Computed values

PBEsol gives N at the Σ11 (113)[1-10] symmetric tilt grain boundary in bcc Mo (one segregated atom for every 0.99 nm² of boundary) (remark: only its sign in r2SCAN was checked against measurements) a ΔW<sub>sep</sub> per solute atom (Rice-Wang), solute at the most stable site of either fracture surface, negative for embrittlement of -0.12 eV.

RPBE predicts that Mn segregant at the Ta-terminated Mo(110)/WC-type TaN(0001) coincidence interface (one solute per 1.05 nm² of interface, lattice-matched at 15:14 surface cells with a 0.4° twist, mismatch strain of 1.4% and -0.7% taken up by TaN) (remark: the same calculation in r2SCAN missed its lab check; an idealized interface, with no sites tried inside the TaN) has a Rice-Wang strengthening energy per solute atom (positive = strengthening, negative = embrittling), solute remaining on the Mo surface of -0.36 eV.

PBEsol predicts that Bi segregant at the Al-terminated Cu(111)/α-Al<sub>2</sub>O<sub>3</sub>(0001) coincidence interface (one solute per 0.72 nm² of interface, lattice-matched at 13:4 surface cells with a 13.9° twist, mismatch strain of -4.2% and -4.2% taken up by Al<sub>2</sub>O<sub>3</sub>) (remark: the same calculation in r2SCAN missed its lab check; an idealized interface, with no sites tried inside the Al2O3; the cell's two interfaces act on each other across the thin layer; the fracture surfaces are metastable) has a Rice-Wang strengthening energy per solute atom (positive = strengthening, negative = embrittling), solute remaining on the Cu surface of -1.83 eV.

PBEsol gives Ta at the Mo(110)/Ru(0001) coincidence interface (1 solute per 1.05 nm², 15:16 surface unit cell match, twist angle 24.7°, Ru strain 3% and 0.9%) (remark: the same calculation in r2SCAN missed its lab check; an idealized interface, with no sites tried inside the Ru) a Rice-Wang strengthening energy per solute atom (positive = strengthening, negative = embrittling), solute remaining on the Mo surface of 0.08 eV.